Compound & Space group & System & Method & Result \\
\hline
CrB-type CaSi & - & - & phonons alone in r2SCAN, at 300 K & r2SCAN electron mean free path at 300 K 9.4 nm \\
trigonal F$_{6}$In$_{3}$Ta & P$\bar{3}$1m, no. 162 & - & r2SCAN+rVV10, for the best-conducting or the mean polarisation & lowest plasmon energy for the electric field along the most conductive direction or averaged over directions 5.32 eV \\
trigonal Zr$_{2}$CHF & P3m1, no. 156 & - & r2SCAN+rVV10, from the optical spectrum & intraband plasma energy ħω_p 1.79 eV \\
PdCu4Ga2 & R-3m & wavelength: 800, thickness: 10 & PBEsol, from the optical spectrum & intraband plasma energy ħω_p 8.03 eV \\